First-principles data

[revPBE] YNbO4 [Cmmm]: calculated electronic band gap = 2.36 eV [experiment: YNbO4 (C2/c): band gap = 4.1 eV]